First-principles data

DFT-r2SCAN run on NbGa [No. 63] finished: lowest zone-centre optic mode frequency (negative when imaginary) = 94.23 cm-1
SevenNet-0 (machine-learned potential) run on AgAuO2 [No. 63] finished: lowest zone-centre optic mode frequency (negative when imaginary) = 19.63 cm-1
HSE06+D3(BJ) run on Nb4S5Se3 [No. 156] finished: lowest zone-centre optic mode frequency (negative when imaginary) = 13.56 cm-1
DFT (LDA) run on SnBeSe2 [No. 186] finished: lowest zone-centre optic mode frequency (negative when imaginary) = 26.84 cm-1